Within r2SCAN+rVV10, a dilute Mn impurity in hafnium tritelluride (P2$_1$/m, No. 11) (remark: it replaces Hf) is found to have a heat of solution at saturation of 1.01 eV, a change of volume of -1.5 Å³ per solute atom and a solute moment of 4.0 μB.

A dilute P impurity in GeNi$_2$Si (P2$_1$/m, No. 11) was studied in DFT-r2SCAN (remark: it replaces Si), where its heat of solution at saturation equals 0.06 eV and its change of volume equals 0.1 Å³ per solute atom.

Within DFT-r2SCAN, a dilute Sn impurity in Ru$_7$W (P-6m2, No. 187) (remark: it replaces Ru) is found to have a heat of solution at saturation of 0.96 eV and a change of volume of 5.8 Å³ per solute atom.

A dilute Sb solute in Nb3Si2 (P4/mbm) was studied in DFT-r2SCAN (remark: it replaces Nb), where its heat of solution at saturation equals 2.13 eV and its change of volume equals 1.9 Å³ per solute atom.

A dilute Mn impurity in silver subfluoride (Ag$_2$F) was studied in DFT-r2SCAN (remark: it replaces Ag), where its heat of solution at saturation equals 2.38 eV, its change of volume equals 3.1 Å³ per solute atom and its solute moment equals 4.0 μB.

Within DFT-r2SCAN, a dilute Al solute in Ba2Nb5O9 (P4/mmm) (remark: it replaces Nb) is found to have a heat of solution at saturation of 1.15 eV and a change of volume of -6.4 Å³ per solute atom.

A dilute W impurity in hafnium pentatelluride (Cmcm, No. 63) was studied in r2SCAN+rVV10 (remark: it replaces Hf), where its heat of solution at saturation equals 1.24 eV, its change of volume equals -6.1 Å³ per solute atom and its solute moment equals 0.7 μB.

Within DFT-r2SCAN, a dilute Mn impurity in Al$_3$RuSc$_2$ (P6$_3$/mmc, No. 194) (remark: it replaces Ru) is found to have a heat of solution at saturation of -0.04 eV, a change of volume of 3.3 Å³ per solute atom and a solute moment of 3.5 μB.

Within DFT-r2SCAN, a dilute Rh impurity in CsCl-type TaW (remark: it replaces W) is found to have a heat of solution at saturation of -0.15 eV and a change of volume of -2.2 Å³ per solute atom.

Within DFT-r2SCAN, a dilute Zr impurity in hexagonal GeMn$_3$ (remark: it replaces Mn) is found to have a heat of solution at saturation of 1.54 eV, a change of volume of 14.9 Å³ per solute atom and a solute moment of -0.5 μB.

A dilute Ta solute in tetragonal WSi2 (I4/mmm) was studied in DFT-r2SCAN (remark: it replaces W), where its heat of solution at saturation equals 0.28 eV and its change of volume equals 2.7 Å³ per solute atom.

A dilute Mo impurity in L10 IrMn was studied in DFT-r2SCAN (remark: it replaces Mn), where its heat of solution at saturation equals 0.45 eV, its change of volume equals 4.0 Å³ per solute atom and its solute moment equals 0.5 μB.